Simulation summary

When a shorted capacitor of polar (Pca21) Hf0.5Zr0.5O2 (001) on Ti-ended TiN(111) and under Mo(110) (8 cation planes thick, ordered alloy, rock-salt TiN and bcc Mo strained to fit the film, abrupt single-domain model, polarization counted from cubic fluorite, polarized away from the top interface, at the interface that the polarization points toward) is calculated with r2SCAN+rVV10 (remark: not checked against measurements; the film became distorted at an interface; the film reconstructed here), the surface density of contacts between the film's Zr and the electrode's Ti is 13.9 per nm², the minimum Zr(film)–Ti(electrode) interatomic distance d_min is 2.89 Å and the mean interfacial bond length between film Zr and electrode Ti is 3.38 Å.